First-principles data

[r2SCAN+rVV10] free-standing ZrO2 slab (parent phase: antipolar orthorhombic Pbca, orientation: (001), cation layers: 6), Miller indices on a 10.1 × 5.3 × 5.1 Å lattice, bare, 1 Al dopant(s) on Zr sites + 1 H interstitial(s) per 53 Å², dopants in cation layer 2 (remark: not checked against measurements; includes a lasting rearrangement of the host): mean effective coordination number of Al = 4.8, mean bond length of Al = 1.844 Å, mean Bader charge of Al = 2.50 e, shortest distance from Al to H = 2.64 Å, mean change in the bond vectors far from the dopants = 0.02 Å